Computed values

BiTh2N2 (space group I4/mmm), (001) surface / r²SCAN / work function 5.08 eV
tetragonal distrontium stannate(001) surface (space group P4<sub>2</sub>/ncm, tetragonal) / r²SCAN / E<sub>vac</sub> − E<sub>CBM</sub> (semilocal DFT) 0.94 eV / ionization energy (IE) calculated with a semilocal XC functional 4.62 eV
rhombohedral magnesium hexafluorostannate (space group R-3, rhombohedral) / r²SCAN / density 3.98 g/cm3 / energy above the convex hull of competing phases -94 meV/atom / atomization energy per atom 4.45 eV per atom
orthorhombic Hf<sub>3</sub>BN<sub>2</sub> (space group Cmcm, orthorhombic) / r²SCAN / density 13.23 g/cm3 / energy above the convex hull of competing phases 48 meV/atom / atomization energy per atom 7.34 eV per atom / density of states at the Fermi level 0.28 per eV per atom
Ta2Ge (space group I4/mcm), (112) surface / the study of adsorption in HSE06+D4 (starting from r2SCAN's structures) / energy change on oxygen adsorption using the HSE06 hybrid functional with Grimme's D4 dispersion -2.71 eV
cubic ZrCu<sub>4</sub>Ag (space group F-43m, cubic) / r²SCAN / density 9.04 g/cm3 / energy above the convex hull of competing phases -24 meV/atom / atomization energy per atom 4.18 eV per atom / density of states at the Fermi level 0.61 per eV per atom
hexagonal ScPtIn (space group P-62m, hexagonal), face: (1 0 0) / a learned potential, on slabs that it relaxed and DFT didn't / average surface energy of the equilibrium crystal shape from slabs relaxed with a machine-learned potential rather than DFT 1.64 J m-2 / Wulff area fraction of the main facet family from slabs relaxed with a machine-learning potential but not with DFT 50 % / flatness of the Wulff construction from slabs optimized with a machine-learned interatomic potential and not with DFT 1.18 / equilibrium morphology elongation (slabs optimised with an ML potential, not with DFT) 1 / equilibrium morphology sphericity (slabs optimised by ML potential, not by DFT) 0.96 / area fraction of {100} facets in the Wulff shape (MLIP-relaxed slabs, no DFT relaxation) 7 %
monoclinic Ca<sub>8</sub>ZnFe<sub>6</sub>SnSi<sub>16</sub>O<sub>48</sub> (space group C2, monoclinic) / r2SCAN+U (remark: the magnetic order is undecided) / magnetic moment 0.10 μB per atom
hexagonal YAgSn(11-21) surface (space group P-62m, hexagonal) / r²SCAN / r2SCAN-calculated hydrogen adsorption energy ΔE_H -0.83 eV / r2SCAN-calculated chlorine adsorption energy ΔE_Cl -2.90 eV / E<sub>ads</sub>(H) − E<sub>ads</sub>(Cl) (r2SCAN) 2.07 eV
yavapaiite-type BaGe(PO<sub>4</sub>)<sub>2</sub> / r2SCAN+rVV10 / density 4.32 g/cm3 / energy above the convex hull of competing phases -43 meV/atom / atomization energy per atom 5.63 eV per atom
orthorhombic CrMn<sub>2</sub>B<sub>4</sub> (space group Immm, orthorhombic) / r²SCAN / largest local moment 2.33 μB / net magnetization 0.72 T / magnitude of the spin polarisation of the Fermi-level density of states 42 % / energy of the lowest non-ferromagnetic order relative to the ferromagnetic state -23 meV per magnetic atom
Mg2HgSe3 (space group Cmc21) / r²SCAN / hydrogenic donor binding energy 31.0 meV / hydrogenic donor radius 23.5 Å / static relative permittivity ε<sub>r</sub> screening a point charge 10.0
trigonal Li<sub>5</sub>MgPb<sub>3</sub> (space group P3m1, trigonal) / r²SCAN / magnetic moment 0.00 μB per atom
MoS2 (space group P63/mmc), neutral S vacancy, S-rich / HSE06+D3 / E<sub>form</sub> 3.35 eV
TlCu3Se2 (space group C2/m), (001) surface / r²SCAN / surface energy γ 0.16 J m-2
orthorhombic Cu<sub>3</sub>Sn (space group Pmmn, orthorhombic) / optB88-vdW / formation energy 0.03 eV per atom; vs experiment: formation enthalpy -32.8 kJ/mol, or -0.085 eV/atom (orthorhombic Cu3Ti type)